First-principles data

Crystal	Symmetry	Method	Result
ScAsO3	No. 160	DFT-r2SCAN	electronic permittivity 3.75; ionic permittivity 5.54; refractive index 1.94; birefringence 0.126; reflectance below the gap 0.102; electronic polarisability 8.29 Å³ per formula unit
Bi3O5	P-1	DFT-HSE06	electronic permittivity 5.47; refractive index 2.34; birefringence 0.205; reflectance below the gap 0.161; electronic polarisability 19.1 Å³ per formula unit
CaCu2F9	P321	DFT-HSE06	electronic permittivity 14.1; refractive index 3.75; birefringence 0.479; reflectance below the gap 0.335; electronic polarisability 29.1 Å³ per formula unit
Sr3ScCrO6	No. 167	r2SCAN+U and HSE06	electronic permittivity 3.84; ionic permittivity 9.35; refractive index 1.96; birefringence 0.134; reflectance below the gap 0.105; electronic polarisability 17.2 Å³ per formula unit
CuNi9O10	P-1	r2SCAN+U and HSE06	electronic permittivity 5.23; ionic permittivity 7.07; refractive index 2.29; birefringence 0.066; reflectance below the gap 0.153; electronic polarisability 25.6 Å³ per formula unit
Ba2In2O5	Pmm2	DFT-r2SCAN	electronic permittivity 4.39; ionic permittivity 12.0; refractive index 2.10; birefringence 0.130; reflectance below the gap 0.125; electronic polarisability 19.1 Å³ per formula unit
Ba5Gd8Zn4O21	No. 87	DFT-HSE06	electronic permittivity 4.06; refractive index 2.01; birefringence 0.006; reflectance below the gap 0.113; electronic polarisability 67.1 Å³ per formula unit
rhombohedral Ba2BiSbO6	-	DFT-r2SCAN	electronic permittivity 4.90; ionic permittivity 25.8; refractive index 2.21; birefringence 0.031; reflectance below the gap 0.143; electronic polarisability 21.2 Å³ per formula unit